{"formula": "C13H8F2N4S", "sg": "C2/c", "xc": "r2SCAN+rVV10 shifted to the HSE06 gap", "computed absorption onset relative to the band gap [eV]": 0.02, "energy at which direct absorption first reaches 10 per micrometre [eV]": 2.67, "589 nm absorption coefficient due to k-conserving transitions [per μm]": 0.00, "theoretical maximum power conversion efficiency of a 0.5 μm thick solar cell from direct absorption [%]": 13.0}
{"formula": "Al6InZn12", "sg": "R-3m", "xc": "r2SCAN meta-GGA", "EFG Vzz (In) [×10²¹ V/m²]": -25.6, "EFG asymmetry (In)": 0.00, "In NQCC (absolute value) [MHz]": 478, "highest ν_NQR(In) [MHz]": 79.6, "EFG Vzz (Al) [×10²¹ V/m²]": -0.65, "EFG asymmetry (Al)": 0.90}
{"formula": "Cu2ZrMg", "sg": "Fm-3m", "xc": "r2SCAN meta-GGA", "mean Bader charge on magnesium atoms [e]": 1.55, "mean Bader charge on zirconium atoms [e]": 1.35, "mean Bader charge on copper atoms [e]": -1.45}
{"formula": "WNi4Rh", "sg": "C2/m", "xc": "r2SCAN meta-GGA", "absolute local spin moment on Rh including SOC [μB]": 0.38, "net spin moment with SOC [μB per formula unit]": 1.50}